First-principles data

[r2SCAN+rVV10] AlLi₃S₃ (space group P1, #1): energy above competing phases = 27 meV/atom
[GGA-PBE] HfIr₂Pt (space group P4/mmm, #123): formation energy = -0.86 eV/atom